## C5H12Se4 in I-4
r²SCAN+rVV10 results
remark: doubtful
hole mass (harmonic mean over directions): 4.130 m_e

## CaZrSeO6 in P312, -1.6% equibiaxial strain in (11-20)
DFT-HSE06 results
remark: doubtful
hole mass (harmonic mean over directions): 5.030 m_e

## Na2CO3 in P21/m
TASK results
remark: doubtful
hole mass (harmonic mean over directions): 5.874 m_e

## ordered In0.6Al0.4P0.2Sb0.8 in C2, -3% equibiaxial strain in (001)
SCAN results
hole mass (harmonic mean over directions): 0.140 m_e

## YLuH2O2S2 in Pm, -1.2% equibiaxial strain in (001)
DFT-r2SCAN results
hole mass (harmonic mean over directions): 0.950 m_e
median energy of the optical transitions: 7.293 eV
energy relative to the unstrained cell: 2.254 meV/atom
mean in-plane stress, positive in tension: -1.741 GPa

## Nb3TeBr7 in P3m1, lattice fixed to that of Nb3TeI7
TASK results
remark: doubtful
hole mass (harmonic mean over directions): 2.662 m_e

## Mg2Pb4I11Br in Pm
vdW-DF-C09 results
hole mass (harmonic mean over directions): 0.728 m_e

## MnZrO3 in R3c
DFT (LDA) results
remark: doubtful
hole mass (harmonic mean over directions): 6.124 m_e

## LaYO3 (lanthanum yttrium oxide) in R-3, +0.75% equibiaxial strain in (11-20)
DFT-HSE06 results
remark: doubtful
hole mass (harmonic mean over directions): 1.425 m_e

## TiWO5 in Pmc21
vdW-DF2 results
remark: doubtful
hole mass (harmonic mean over directions): 1.747 m_e

## Sc5GaN6 in C2/m
DFT-r2SCAN results
hole mass (harmonic mean over directions): 0.409 m_e

## SnMgS2 in I-42d
DFT-PBEsol results
hole mass (harmonic mean over directions): 0.724 m_e

## C3H5NO2 in P-1
r²SCAN+D3(BJ) results
remark: doubtful
hole mass (harmonic mean over directions): 3.259 m_e

## C8H6S2 in P21/c, uniaxial strain ∥ [001]: -0.75%
PBEsol+D3(BJ) results
hole mass (harmonic mean over directions): 5.259 m_e

## FeGeO2 in Cm
r²SCAN+rVV10 results
hole mass (harmonic mean over directions): 2.200 m_e
largest spin moment on one atom: 3.507 μB

## Ba2PbTiO6 in Fm-3m
DFT-PBEsol results
remark: doubtful
hole mass (harmonic mean over directions): 1.161 m_e

## CuAlTe2 in Pmn21
SG4 results
remark: doubtful: the gap is so narrow that the bands may be inverted
hole mass (harmonic mean over directions): 0.391 m_e

## CH2ClI in Pna21, +1% equibiaxial strain in (001)
DFT (LDA) results
hole mass (harmonic mean over directions): 2.991 m_e

## SrSn3Ti4O12 in Amm2, -0.5% uniaxial strain along [010]
DFT-r2SCAN results
remark: doubtful
hole mass (harmonic mean over directions): 0.882 m_e

## SrSe (strontium selenide) in Pm-3m, lattice fixed to that of BaSe
GLLB-SC results
hole mass (harmonic mean over directions): 0.508 m_e

## AgHBr2 in I4/mcm
DFT-r2SCAN results
remark: doubtful
hole mass (harmonic mean over directions): 1.448 m_e

## C6H14N8NiO2 in P21/c, at 8 GPa
mTASK results
remark: doubtful
hole mass (harmonic mean over directions): 3.532 m_e

## BeO (beryllium oxide) in P42/mnm, +2% equibiaxial strain in (100)
DFT (LDA) results
hole mass (harmonic mean over directions): 2.444 m_e

## CuInCl4 in C2/m
r²SCAN+D3(BJ) results
remark: doubtful
hole mass (harmonic mean over directions): 3.574 m_e